r2SCAN+U predicts that Li4Mn11O24 (space group C2/m) has a density of 4.13 g/cm³ and an energy above competing phases of 33 meV/atom.
r2SCAN gives Ra3(AsO4)2 (space group P-3) a density of 5.42 g/cm³, an energy above competing phases of 146 meV/atom and a cohesive energy of 4.84 eV/atom.
PBEsol gives VCrP (space group P-62m) a magnetic moment of 0.0 μB/atom.
r2SCAN gives magnesium metasilicate (MgSiO3) (space group P-1) a formation energy of -3.0 eV/atom. Measurements on MgSiO3 (enstatite, Pbca) find a formation enthalpy of -1549 kJ/mol (298 K).
r2SCAN+rVV10 gives Li3GaO3 (space group R-3) a bulk modulus of 123 GPa.
r2SCAN predicts that a (010)-oriented surface of Zn2TiON2 (space group Cmc21) (remark: on (010), C next to Ti, H to O) has an energy of CH4's fragments side by side in r2SCAN of -0.23 eV.
r2SCAN predicts that Nb4Al4Si7C14 (space group P3m1) has a density of 4.45 g/cm³, an energy above competing phases of 51 meV/atom, a cohesive energy of 6.51 eV/atom and a states at Fermi level of 0.09 per eV per atom.
r2SCAN predicts that Zn3Ti2Se3S4 (space group P-3) has a calculated band gap of 0.4 eV.
r2SCAN gives ZrTa2C3 (space group C2/m) a bulk modulus of 302 GPa.
r2SCAN+rVV10 predicts that GeSbTe3 (space group R3m) has a density of 6.37 g/cm³, an energy above competing phases of 44 meV/atom, a cohesive energy of 2.94 eV/atom and a states at Fermi level of 0.52 per eV per atom.
r2SCAN predicts that CaLaScHfO6 (space group Pc) has a magnetic moment of 0.0 μB/atom.
r2SCAN gives the (10-10) surface of PbO (space group R-3) a surface energy of 0.2 J/m2.
r2SCAN predicts that calcium peroxide (CaO2) (space group I4/mcm) has a density of 3.50 g/cm³, an energy above competing phases of 115 meV/atom and a cohesive energy of 4.63 eV/atom. When CaO2 (I4/mmm) is measured, the density is 3.23 g/cm³.
r2SCAN gives ZnWN2 (space group R3m) a shear modulus of 121 GPa and a Young's modulus of 316 GPa.
RPBE predicts that a (01-12)-oriented surface of LuYSeS (space group R3m) has an adsorption energy of N by RPBE of -0.77 eV.
r2SCANh predicts that Al3TiN4 (space group Pmn21) has a largest atomic moment of 0.65 μB, a magnetisation of 0.00 T and a lead of parallel spins over the best other order of -4 meV per magnetic atom.
r2SCAN+rVV10 predicts that LiMg2(OH)2F3 (space group P3m1) has an electrons' distance to the next band at their edge of 1.55 eV, a holes' least distance to the next band, among the states near their edge of 0.00 eV, a hole mass in the lightest direction of 2.88 mₑ, a distance from the holes' edge to the other spin's of 0.00 eV and a holes' distance to the next band at their edge of 0.00 eV.
r2SCAN gives Ba6Mg19Al4 (space group F-43m) a bulk modulus of 25 GPa.
RPBE gives TbCu4Cd (space group F-43m) an adsorption energy of C by RPBE of 3.33 eV.
r2SCAN predicts that Hf2Ti3N4 (space group P-3m1) has a calculated band gap of 0.0 eV.
r2SCAN gives a (103)-oriented surface of Fe2Co (space group I4/mmm) (slab: large) an adsorption energy of H by r2SCAN of -0.70 eV, an adsorption energy of N by r2SCAN of -0.94 eV and an adsorption energy of H less that of N by r2SCAN of 0.24 eV.
r2SCAN+rVV10 gives BeInAl2AsSe4 (space group P1) a shear modulus of 29 GPa and a Young's modulus of 73 GPa.
BEEF-vdW gives gadolinium pyrogermanate (Gd2Ge2O7) (space group P41212) a largest atomic moment of 6.82 μB, a magnetisation of 0.00 T and a lead of parallel spins over the best other order of -2 meV per magnetic atom.
r2SCAN predicts that the (001) surface of Pb3Bi24ThTe12Se12S4 (space group Cm) (remark: on the S side of (001), O next to Th, H to S) has a barrier to splitting gaseous H2O in r2SCAN of 0.08 eV, a barrier to splitting adsorbed H2O in r2SCAN of 0.75 eV, a transition-state energy for splitting H2O in r2SCAN of 0.08 eV and an energy of H2O's fragments side by side in r2SCAN of -0.14 eV.